reaction MoCp(CO)2(NO)* → Mo(cyclo[CCHCHCHCH])(CO)2(NO)* + H* on Mo(110) precovered with 1.1 (Cp) per nm², in-plane cell area 1.75 nm² by rev-vdW-DF2 (remark: the barrier may be too high, as the path starts above the reactants' lowest state) => breaking C-H bond distance at the TS 1.57 Å, magnitude of the imaginary frequency at the transition state in the rigid-slab approximation 838 1/cm, total net Bader charge of the adsorbed species in the TS geometry -3.14 e, ZPE difference between transition state and initial state -0.18 eV
the reaction cyclo[C(CHCH3)CHCHCHCHCH]* → cyclo[C(CHCH2)CHCHCHCHCH]* + H* on Ru(0001) by rev-vdW-DF2 => breaking C-H bond distance at the TS 1.45 Å, magnitude of the imaginary frequency at the transition state in the rigid-slab approximation 820 1/cm, total net Bader charge of the adsorbed species in the TS geometry -0.55 e, ZPE difference between transition state and initial state -0.17 eV
decomposition of surface-bound CH2 to surface-bound CH and hydrogen adatom on Rh(111) by rev-vdW-DF2 => breaking C-H bond distance at the TS 1.44 Å, magnitude of the imaginary frequency at the transition state in the rigid-slab approximation 595 1/cm, total net Bader charge of the adsorbed species in the TS geometry -0.25 e, ZPE difference between transition state and initial state -0.06 eV
the reaction CH3CH* + O* → CH2CH* + OH* on Ni(111) by rev-vdW-DF2 => breaking C-H bond distance at the TS 1.50 Å, dTS(H-O), forming bond 1.34 Å, magnitude of the imaginary frequency at the transition state in the rigid-slab approximation 1580 1/cm, total net Bader charge of the adsorbed species in the TS geometry -1.06 e, ZPE difference between transition state and initial state -0.18 eV